First-principles data

We ran transition-state theory on r²SCAN+rVV10 on the reaction O-H* + Ru(EtCp)2 → O-Ru(EtCp)* + EtCpH (Ru(EtCp)2 = bis(ethylcyclopentadienyl)ruthenium) at a full inhibitor layer of trimethoxy(propyl)silane (bound by Si(nPr)(OMe)3 + H* → SiC5H13O2* + CH4O; 2.0 per nm²), less one molecule per cell, on amorphous WO3 slab with a surface OH density of 4.1 per nm², modeling the native oxide on tungsten (1.46 nm² cell, gas at 10 Pa) (remark: not checked against measurements; one patch of a glass that a learned potential made; with estimated vibrations) and found that its Arrhenius activation energy for product desorption into the gas phase at 250 °C is 0.86 eV, its log10 of the prefactor of desorption of the gaseous product in s⁻¹ at 250 °C is 19.6 and its log10 k in s⁻¹ for the product desorption step at 250 °C is 11.3. When the reaction O-H* + SiHCl3 → O-SiHCl2* + HCl on a-Si2N2O with NH2, OH and NH surface densities of 1.7, 3.4 and 3.4 nm⁻² (1.18 nm² cell, gas at 10 Pa) is calculated with transition-state theory on optB88-vdW//r²SCAN+rVV10 (remark: not checked against measurements; its edge-sharing tetrahedra may be unusually reactive; one patch of a glass that a learned potential made; the adsorbed by-product has given its proton to another atom; the slab has a lower form), the Arrhenius activation energy for product desorption into the gas phase at 250 °C is 0.64 eV and the log10 k in s⁻¹ for the product desorption step at 250 °C is 9.9. We ran transition-state theory on optB88-vdW//r²SCAN+rVV10 on the reaction [C3H4F3S]* + MoO2Cl2 → Cl* + [C3H4F3S]MoO2Cl at a full inhibitor layer of CF3C2H4SH (bound by CF3C2H4SH + NH2* → C3H4SF3* + NH3; 3.4 per nm²) on amorphous Si3N4 with 4.3 NH2 and 4.3 NH per nm² (1.16 nm² cell, gas at 10 Pa) (remark: not checked against measurements; its edge-sharing tetrahedra may be unusually reactive; one patch of a glass that a learned potential made; the slab has a lower form; with estimated vibrations) and found that its Arrhenius activation energy for product desorption into the gas phase at 400 °C is 1.10 eV and its log10 k in s⁻¹ for the product desorption step at 400 °C is 10.9. When the reaction Ru(tmm)(CO)3 → Ru(tmm)(CO)2* + CO (Ru(tmm)(CO)3 = tricarbonyl(trimethylenemethane)ruthenium) on noncrystalline SiO2 with a surface Si-CH3 concentration of 4.1 per nm² (1.45 nm² cell, gas at 10 Pa) is calculated with transition-state theory on r²SCAN+rVV10 (remark: not checked against measurements; may include the release of crowding strain; one patch of a glass that a learned potential made; the slab may have a lower form), the Arrhenius activation energy for product desorption into the gas phase at 250 °C is 0.12 eV, the log10 of the prefactor of desorption of the gaseous product in s⁻¹ at 250 °C is 13.5 and the log10 k in s⁻¹ for the product desorption step at 250 °C is 12.4. We ran transition-state theory on HSE06-D3(BJ)//r²SCAN+rVV10 on the reaction O-H* + Hf(NO3)4 → O-Hf(NO3)3* + HNO3 on OH-terminated amorphous Al2O3 (7.2 OH nm⁻²) (1.11 nm² cell, gas at 10 Pa) (remark: not checked against measurements; one patch of a glass that a learned potential made; other bonds change too; the slab has a lower form) and found that its Arrhenius activation energy for product desorption into the gas phase at 250 °C is 0.43 eV and its log10 k in s⁻¹ for the product desorption step at 250 °C is 12.4. We ran transition-state theory on r²SCAN+rVV10 on the reaction Ru(EtCp)2 → C14H17Ru* + H* (by C-H scission, and then H2O leaves to the gas, taking the surface's OH with it; Ru(EtCp)2 = bis(ethylcyclopentadienyl)ruthenium) on Cu2O(100) with 5.6 bridging OH per nm² (a model of copper's native oxide) (1.43 nm² cell, gas at 10 Pa) (remark: not checked against measurements) and found that its Arrhenius activation energy for product desorption into the gas phase at 250 °C is 0.47 eV, its log10 of the prefactor of desorption of the gaseous product in s⁻¹ at 250 °C is 16.5 and its log10 k in s⁻¹ for the product desorption step at 250 °C is 11.9. When the reaction C4H10O3P* + H2O → BuPO3H2 + OH* at a full inhibitor layer of butylphosphonic acid (bound by BuPO3H2 + OH* → PC4H10O3* + H2O; 3.3 per nm²) on OH-terminated amorphous HfO2 (6.7 OH nm⁻²) (1.19 nm² cell, gas at 10 Pa) is calculated with transition-state theory on r²SCAN+rVV10 (remark: this method missed its lab check on layers' densities and losses; one patch of a glass that a learned potential made), the Arrhenius activation energy for product desorption into the gas phase at 250 °C is 2.25 eV, the log10 of the prefactor of desorption of the gaseous product in s⁻¹ at 250 °C is 21.3 and the log10 k in s⁻¹ for the product desorption step at 250 °C is -0.3. We ran transition-state theory on optB88-vdW//r²SCAN+rVV10 on the reaction O-H* + Hf(NMe2)4 → O-Hf(NMe2)3* + HNMe2 (Hf(NMe2)4 = tetrakis(dimethylamido)hafnium) at a full inhibitor layer of trimethoxy(propyl)silane (bound by Si(nPr)(OMe)3 + H* → SiC5H13O2* + CH4O; 2.0 per nm²) on OH-terminated amorphous TiO2 (4.1 OH nm⁻²) (1.46 nm² cell, gas at 10 Pa) (remark: not checked against measurements; one patch of a glass that a learned potential made; other bonds change too; with estimated vibrations) and found that its Arrhenius activation energy for product desorption into the gas phase at 250 °C is 0.75 eV and its log10 k in s⁻¹ for the product desorption step at 250 °C is 10.8. When the reaction [C2H5O]* + Ru(tmm)(CO)3 → [C2H5O]Ru(tmm)(CO)2* + CO (Ru(tmm)(CO)3 = tricarbonyl(trimethylenemethane)ruthenium) at a full inhibitor layer of ethanol (bound by EtOH → C2H5O* + ½ H2; 4.2 per nm²) on bare Pt(111) (1.67 nm² cell, gas at 10 Pa) is calculated with transition-state theory on r²SCAN+rVV10 (remark: not checked against measurements; the reference layer relaxed to a lower form; with estimated vibrations), the Arrhenius activation energy for product desorption into the gas phase at 250 °C is 0.25 eV, the log10 of the prefactor of desorption of the gaseous product in s⁻¹ at 250 °C is 15.3 and the log10 k in s⁻¹ for the product desorption step at 250 °C is 12.9. We ran transition-state theory on rev-vdW-DF2//r²SCAN+rVV10 on the reaction N-H* + Hf(MeCp)2Me(OMe) → N-Hf(MeCp)2(OMe)* + CH4 (Hf(MeCp)2Me(OMe) = methoxo(methyl)bis(methylcyclopentadienyl)hafnium) on AlN(0001) with every outermost Al atom capped, 75% by NH2 and 25% by NH3 (1.00 nm² cell, gas at 10 Pa) (remark: not checked against measurements; the polar slab has an unscreened field) and found that its Arrhenius activation energy for product desorption into the gas phase at 250 °C is 0.13 eV and its log10 k in s⁻¹ for the product desorption step at 250 °C is 12.1. We ran transition-state theory on rev-vdW-DF2//r²SCAN+rVV10 on the reaction Si-H* + RuCp2 → Si-Ru(C5H5)* + CpH (RuCp2 = bis(cyclopentadienyl)ruthenium) on Si(100)-(2×1) with H-Si-Si-H surface dimers (one H per dimer atom) (1.18 nm² cell, gas at 10 Pa) (remark: not checked against measurements) and found that its Arrhenius activation energy for product desorption into the gas phase at 250 °C is 0.55 eV and its log10 k in s⁻¹ for the product desorption step at 250 °C is 12.8. When the reaction O-H* + HfI4 → O-HfI3* + HI on hydroxylated m-ZrO2(-111) slab carrying 4.5 bridging OH per nm² (1.33 nm² cell, gas at 10 Pa) is calculated with transition-state theory on HSE06-D3(BJ)//r²SCAN+rVV10 (remark: not checked against measurements; other bonds change too), the Arrhenius activation energy for product desorption into the gas phase at 250 °C is 0.66 eV and the log10 k in s⁻¹ for the product desorption step at 250 °C is 8.8. When the reaction O-H* + MoCl5 → O-MoCl4* + HCl on 4H-SiC(0001) with each outermost Si atom capped by a single OH (0.98 nm² cell, gas at 10 Pa) is calculated with transition-state theory on rev-vdW-DF2//r²SCAN+rVV10 (remark: not checked against measurements; on the hexagonally stacked one of this polytype's two terraces), the Arrhenius activation energy for product desorption into the gas phase at 250 °C is 0.21 eV and the log10 k in s⁻¹ for the product desorption step at 250 °C is 12.3. When the reaction C3H9OSi* + H2O → C3H10OSi + OH* at a full inhibitor layer of (dimethylamino)trimethylsilane (bound by SiMe3(NMe2) + H* → SiC3H9* + C2H7N; 2.7 per nm²) on amorphous MoO3 with 4.1 OH/nm² (model of the native oxide on Mo) (1.46 nm² cell, gas at 10 Pa) is calculated with transition-state theory on optB88-vdW//r²SCAN+rVV10 (remark: r2SCAN+rVV10 missed its lab check on layers' densities and losses; one patch of a glass that a learned potential made), the Arrhenius activation energy for product desorption into the gas phase at 250 °C is 0.83 eV and the log10 k in s⁻¹ for the product desorption step at 250 °C is 10.8. We ran transition-state theory on optB88-vdW//r²SCAN+rVV10 on the reaction O-H* + MoOF4 → O-MoOF3* + HF on H/O/TiN(111) with a full O layer on the next-layer N sites and an H:O ratio of 1:3, H sitting on O (0.93 nm² cell, gas at 10 Pa) (remark: not checked against measurements; with estimated vibrations) and found that its Arrhenius activation energy for product desorption into the gas phase at 250 °C is 0.55 eV and its log10 k in s⁻¹ for the product desorption step at 250 °C is 10.8. When the reaction OH* + BuSH → SBu* + H2O (BuSH = butanethiol) on model ruthenium native oxide, disordered RuO2 on Ru(0001), OH density 3.8 per nm² (1.57 nm² cell, gas at 10 Pa) is calculated with transition-state theory on r²SCAN+rVV10 (remark: not checked against measurements; one patch of a glass that a learned potential made; other bonds change too), the Arrhenius activation energy for product desorption into the gas phase at 250 °C is 0.99 eV, the log10 of the prefactor of desorption of the gaseous product in s⁻¹ at 250 °C is 16.8 and the log10 k in s⁻¹ for the product desorption step at 250 °C is 7.2.